First-principles data

- cubic intermetallic HfRu₂In in Fm3̄m: LDA elastic constant C44 103.8 GPa, Poisson's ratio (Hill average) 0.325, longitudinal speed of sound in a polycrystal 5.092 km/s, transverse speed of sound in a polycrystal 2.591 km/s, elastic Debye temperature 343.8 K
- hexagonal Sb1 Sc2 Se1 in P6̄m2: PET-MAD-S 1.6 (machine-learned potential) elastic constant C44 63.27 GPa, Poisson's ratio (Hill average) 0.244, longitudinal speed of sound in a polycrystal 5.167 km/s, transverse speed of sound in a polycrystal 3.007 km/s, elastic Debye temperature 347.3 K
- TiAg2 in P6/mmm: PET-OMAD-S (machine-learned potential) elastic constant C44 20.42 GPa, Poisson's ratio (Hill average) 0.350, longitudinal speed of sound in a polycrystal 4.399 km/s, transverse speed of sound in a polycrystal 2.110 km/s, elastic Debye temperature 277.4 K
- Ni3Pd in I4/mmm: EAM (force field) elastic constant C44 88.41 GPa, Poisson's ratio (Hill average) 0.332, longitudinal speed of sound in a polycrystal 4.927 km/s, transverse speed of sound in a polycrystal 2.474 km/s, elastic Debye temperature 360.6 K
- tetragonal beryllium copper tin telluride (BeCu₂SnTe₄) in I4̄: MACE-MPA-0 (machine-learned potential) elastic constant C44 28.55 GPa, Poisson's ratio (Hill average) 0.305, longitudinal speed of sound in a polycrystal 3.666 km/s, transverse speed of sound in a polycrystal 1.943 km/s, elastic Debye temperature 213.4 K
- tetragonal nickel zinc silicide (NiZn₂Si) in I4̄m2: PET-OMat-S (machine-learned potential) elastic constant C44 7.23 GPa, Poisson's ratio (Hill average) 0.420
- hexagonal intermetallic TaMoRh₆ in P6̄m2: SevenNet-0 (machine-learned potential) elastic constant C44 50.49 GPa, Poisson's ratio (Hill average) 0.392, longitudinal speed of sound in a polycrystal 5.065 km/s, transverse speed of sound in a polycrystal 2.132 km/s, elastic Debye temperature 292.9 K
- tetragonal B1 Ge2 P1 in I4̄2d: MACE-MPA-0 (machine-learned potential) elastic constant C44 58.49 GPa, highest zone-centre vibration of the computed cell 474.0 cm⁻¹, Poisson's ratio (Hill average) 0.326, Vickers hardness (empirical estimate) 6.800 GPa, longitudinal speed of sound in a polycrystal 6.138 km/s, transverse speed of sound in a polycrystal 3.118 km/s
- trigonal tin carbide (Sn₁₁C) in P3m1: MACE-MPA-0 (machine-learned potential) elastic constant C44 11.10 GPa, Poisson's ratio (Hill average) 0.371, Vickers hardness (empirical estimate) 1.736 GPa, longitudinal speed of sound in a polycrystal 3.171 km/s, transverse speed of sound in a polycrystal 1.436 km/s, elastic Debye temperature 150.7 K
- tetragonal copper mercury gallium selenide (CuHg₂GaSe₄) in I4̄: AM05 elastic constant C44 25.24 GPa, Poisson's ratio (Hill average) 0.357, longitudinal speed of sound in a polycrystal 3.442 km/s, transverse speed of sound in a polycrystal 1.621 km/s, elastic Debye temperature 184.1 K
- tetragonal C1 S3 Sc4 in I4/mmm: PET-OMAD-S (machine-learned potential) elastic constant C44 50.88 GPa, Poisson's ratio (Hill average) 0.223, longitudinal speed of sound in a polycrystal 7.335 km/s, transverse speed of sound in a polycrystal 4.380 km/s, elastic Debye temperature 572.6 K
- tetragonal intermetallic TiMo₅Ir₂ in P4̄m2: MACE-MPA-0 (machine-learned potential) elastic constant C44 49.00 GPa, Poisson's ratio (Hill average) 0.372, longitudinal speed of sound in a polycrystal 5.113 km/s, transverse speed of sound in a polycrystal 2.311 km/s, elastic Debye temperature 313.2 K
- tetragonal I5 K2 P1 in I4mm: SevenNet-l3i5 (machine-learned potential) elastic constant C44 4.65 GPa, Poisson's ratio (Hill average) 0.291, longitudinal speed of sound in a polycrystal 2.100 km/s, transverse speed of sound in a polycrystal 1.140 km/s, elastic Debye temperature 107.3 K
- tetragonal intermetallic ScTaAg₈ in P4/m: MACE-MPA-0 (machine-learned potential) elastic constant C44 50.17 GPa, Poisson's ratio (Hill average) 0.346, longitudinal speed of sound in a polycrystal 3.823 km/s, transverse speed of sound in a polycrystal 1.855 km/s, elastic Debye temperature 237.2 K
- tetragonal O4 Pt1 Se1 in I4̄: PET-MAD-S 1.6 (machine-learned potential) elastic constant C44 29.59 GPa, Poisson's ratio (Hill average) 0.229, longitudinal speed of sound in a polycrystal 3.961 km/s, transverse speed of sound in a polycrystal 2.350 km/s, elastic Debye temperature 326.4 K
- tetragonal intermetallic Ir₂CuNi in I4̄m2: PET-OMat-S (machine-learned potential) elastic constant C44 130.1 GPa, Poisson's ratio (Hill average) 0.322, longitudinal speed of sound in a polycrystal 4.783 km/s, transverse speed of sound in a polycrystal 2.453 km/s, elastic Debye temperature 348.1 K
- tetragonal intermetallic ReAg₈ in I4/mmm: MACE-MPA-0 (machine-learned potential) elastic constant C44 56.00 GPa, Poisson's ratio (Hill average) 0.344, longitudinal speed of sound in a polycrystal 3.608 km/s, transverse speed of sound in a polycrystal 1.759 km/s, elastic Debye temperature 225.9 K
- trigonal Cs1 Ge1 P1 in P3m1: PET-OMat-S+D3(BJ) (machine-learned potential) elastic constant C44 23.36 GPa, Poisson's ratio (Hill average) 0.240, longitudinal speed of sound in a polycrystal 3.597 km/s, transverse speed of sound in a polycrystal 2.103 km/s, elastic Debye temperature 227.3 K
- MgLa2TlN in P4/mmm: SevenNet-l3i5 (machine-learned potential) elastic constant C44 37.25 GPa, Poisson's ratio (Hill average) 0.318, longitudinal speed of sound in a polycrystal 3.870 km/s, transverse speed of sound in a polycrystal 1.998 km/s, elastic Debye temperature 231.1 K
- RuPtP in F-43m: PBEsol elastic constant C44 57.98 GPa, Poisson's ratio (Hill average) 0.334, longitudinal speed of sound in a polycrystal 5.568 km/s, transverse speed of sound in a polycrystal 2.779 km/s, elastic Debye temperature 383.3 K
- TiAgGa in P4/nmm: PET-MAD-S 1.6 (machine-learned potential) elastic constant C44 50.79 GPa, Poisson's ratio (Hill average) 0.325, longitudinal speed of sound in a polycrystal 4.479 km/s, transverse speed of sound in a polycrystal 2.281 km/s, elastic Debye temperature 299.9 K
- tetragonal Ag2 Cd1 Ge1 Te4 in I4̄2m: PET-OMAD-S+D3(BJ) (machine-learned potential) elastic constant C44 22.31 GPa, Poisson's ratio (Hill average) 0.362, longitudinal speed of sound in a polycrystal 3.354 km/s, transverse speed of sound in a polycrystal 1.562 km/s, elastic Debye temperature 168.1 K
- rhombohedral In5 N2 P2 Sb1 in R3m: PET-OMat-S (machine-learned potential) elastic constant C44 20.37 GPa, Poisson's ratio (Hill average) 0.330, longitudinal speed of sound in a polycrystal 4.064 km/s, transverse speed of sound in a polycrystal 2.049 km/s, elastic Debye temperature 238.4 K
- tetragonal intermetallic Mg₄Cu₃Ga in P4/mmm: SevenNet-l3i5 (machine-learned potential) elastic constant C44 27.88 GPa, Poisson's ratio (Hill average) 0.379, longitudinal speed of sound in a polycrystal 4.377 km/s, transverse speed of sound in a polycrystal 1.934 km/s, elastic Debye temperature 255.4 K